Q: What does rev-vdW-DF2 give for Al-terminated D0₂₃-ZrAl3(110) with adsorbed Al(CH3CH(CH2)CH3)(CH3O)?
A: The intramolecular C–O bond length of the adsorbed species is 1.44 Å.

Task: estimate the HSE06 hybrid DFT result for Pd on Zr's site in monoclinic ZrO2 [P21/c] (charge -1, spin 1/2, about C1 symmetry, nucleus: Zr with 7 O at 2.00 to 2.32 Å, 3.94 Å from the atom with the most spin).
Answer: spin density integrated over the atom's Voronoi cell 0.009 electrons, s-orbital spin population in the atom's PAW sphere 0.001 electrons, PAW-sphere p spin population of the atom 0.001 electrons and d-orbital spin population in the atom's PAW sphere 0.008 electrons

Task: estimate the r²SCAN+rVV10 result for a shorted capacitor of tetragonal (P4mm) PbZr0.5Ti0.5O3 (001) between Cr(001) electrodes (17 cation planes thick, ending in (Zr,Ti)O2, ordered alloy, bcc Cr strained to fit the film, abrupt single-domain model) (remark: not checked against measurements; carriers spilled into the film in r2SCAN+rVV10, so barriers and fields reflect a pinned band edge, not the interface).
Answer: out-of-plane electric field E_z inside the film (negative if antiparallel to P) -2.1 MV/cm

Task: estimate the rev-vdW-DF2//r²SCAN+rVV10 result for the reaction Y(OCH3)* + F* + Si(CH3)3(OCH3)(g) → Y(OCH3)2* + SiF(CH3)3(g) at a top Y atom (originally bonded to 3 O and 3 F) on fluorinated bixbyite Y2O3(111) with 3.1 F/nm² (1.94 nm² cell) (remark: not checked against measurements).
Answer: reaction energy of ligand uptake 0.01 eV